Crystal  Symmetry  System  Theory  Result  experiment
tetragonal Ca₂NiSn₈  P4/mmm, #123  119Sn nuclear gamma resonance (NGR) spectrum  r2SCAN  mean isomer shift against CaSnO3 or SnO2 2.50 mm/s  -
Pd2Pt2Cu5  P-1  -  r2SCAN  volume 13.2 Å³ per atom  -
monoclinic Al₂TiCl₈  P2₁/c, #14  -  r2SCAN+U+rVV10  electrons per atom (filled shells, Al 3p) 1.4; electrons per atom (filled shells, Ti 3d) 2.6; band centre from the valence band top (filled shells, Ti 3d) -1.14 eV; electrons per atom (filled shells, Cl 3p) 5.4; band centre from the valence band top (filled shells, Cl 3p) -3.96 eV  -
trigonal BaCaMg₂Sn₂  P3̄m1, #164  -  HSE06  computed band gap with spin-orbit coupling 0.00 eV  -
monoclinic CuAlTeS  Cc, #9  -  r2SCAN shifted to the HSE06 gap  refractive index at 589 nm (along c) 2.84; refractive index at 589 nm (along b) 2.86; refractive index at 589 nm (perpendicular to the bc plane) 2.87  -
hexagonal CaSe  P6₃/mmc, #194  -  HSE06  computed band gap 3.18 eV  CaSe (NaCl type, Fm-3m): band gap = 3.85 eV (single crystal, 2 K, indirect, X conduction band to Γ valence band)
C4H2CdN2O2  C2/c  -  r2SCAN+rVV10  electron mass (at 6° from [101]) 5.2 m_e; electron mass (along b) 16 m_e; electron mass (at 21° from [10−1]) 26 m_e  -
InGaP2S8  P222  -  r2SCAN+rVV10 shifted to the HSE06 gap  refractive index at long wavelengths 2.11; electronic permittivity 4.47; refractive index at 589 nm 2.19; birefringence at long wavelengths 0.142; birefringence at 589 nm 0.152; Abbe number 20  -
tetragonal Rb₂CaCrCl₆  I4/mmm, #139  -  r2SCAN+U+rVV10 shifted to the HSE06 gap  refractive index at 589 nm (across c) 1.68; refractive index at 589 nm (along c) 1.66  -
Bi3Te4  C2/m  -  r2SCAN+rVV10  reflectance (450 nm) 59 %; reflectance (550 nm) 61 %; reflectance (633 nm) 58 %; reflectance (650 nm) 57 %  -
monoclinic Mn₃RhAl₄  P2/m, #10  -  r2SCAN  elastic constant (C44) 108 GPa; elastic constant (C55) 17.7 GPa; elastic constant (C66) 114 GPa; elastic constant (C15) 20.3 GPa; elastic constant (C25) -6.7 GPa; elastic constant (C35) 2.0 GPa  -
orthorhombic RbCu₂Br₃  Cmcm, #63  -  r2SCAN+rVV10  mean Bader charge (Rb) 0.86 e; mean Bader charge (Cu) 0.48 e; mean Bader charge (Br) -0.61 e  -
monoclinic ZrNbRu₂Si₂  Pm, #6  -  r2SCAN  states at the Fermi level per eV per atom of its element (Zr 4d) 0.46; states at the Fermi level per eV per atom of its element (Nb 4d) 1.01; states at the Fermi level per eV per atom of its element (Ru 4d) 0.63; states at the Fermi level per eV per atom of its element (Si 3p) 0.16  -
cubic ScHfCu₄  F4̄3m, #216  -  r2SCAN  unscreened plasma energy of free electrons 4.40 eV; lowest plasmon 13.08 eV; plasmonic quality −ε1/ε2 at 633 nm 0.06; sunlight absorbed by an opaque piece 39 %; daylight through a 10 nm film 27 %; mean interband ε2 from 800 to 2500 nm 37  -
monoclinic Na₃NdEr₂Te₆  C2/m, #12  -  r2SCAN+rVV10 shifted to the HSE06 gap  refractive index at long wavelengths 2.62; electronic permittivity 6.88; refractive index at 589 nm 2.96; birefringence at long wavelengths 0.177; birefringence at 589 nm 0.324; onset of direct absorption at 1 per μm 2.82 eV  -
monoclinic La₃Ir₂Ga₄  C2/m, #12  -  r2SCAN  volume 22.4 Å³ per atom  -